crystal & space group & system & method & nearest-neighbor distance of Pt in bulk, q = 0 [Å] & q_Löwdin(Pt), bulk, defect charge 0 [e] & bulk defect relaxation volume (q = 0) [Å³] \\
\hline
cubic Ge & Fd-3m, #227 & Pt on Ge's site at the 90° Shockley partial, Burgers vector 1/6⟨112⟩, line along ⟨110⟩, glide plane (111), core structure: glide set, with the double-period reconstruction, one defect per 16.1 Å of line & DFT-r2SCAN & 2.40 & 0.40 & -1.4 \\